Computed values

Crystal & Symmetry & Method & Result & experiment \\
\hline
PaMn₂Al₂ & #139 & r²SCAN & E_form -0.11 eV atom⁻¹ & - \\
Ca₂SnS₄ & #227 & r2SCAN+rVV10 & mass density 3.11 g/cc; E_compound − E_competing phases 99 meV per atom; E_coh 4.43 eV atom⁻¹ & Ca2SnS4 (orthorhombic, Pnma): density 2.9256 g/cm³ (calculated from X-ray cell) \\
MgBeAlNbN4 & Pc & r²SCAN & average volume per atom 11.0 Å3/atom & - \\
Bi2MgO6 & P42/mnm & G0W0@r2SCAN (with r2SCAN's spin-orbit coupling added) & theoretical lowest direct G₀W₀ quasiparticle gap including SOC 1.20 eV; lowest direct bandgap relative to the fundamental bandgap (one-shot GW with spin-orbit interaction) 0.00 eV & - \\
LiInSe₂ & #26 & r2SCAN+rVV10 & mass density 4.50 g/cc; E_compound − E_competing phases -53 meV per atom; E_coh 3.44 eV atom⁻¹ & LiInSe2 (orthorhombic, Pna21): density 4.47 g/cm³ \\
Sr₂NbMoO₆ & #87 & HSE & average volume per atom 12.9 Å3/atom & - \\
GdScO₃ & #63 & r²SCAN & mass density 6.81 g/cc; E_coh 7.06 eV atom⁻¹ & GdScO3 (perovskite, Pnma): density 6.638 g/cm³ (from unit-cell volume) \\
Cs4Ag2VPS8 & P1 & r²SCAN & mass density 3.53 g/cc; E_compound − E_competing phases 10 meV per atom; E_coh 3.54 eV atom⁻¹ & - \\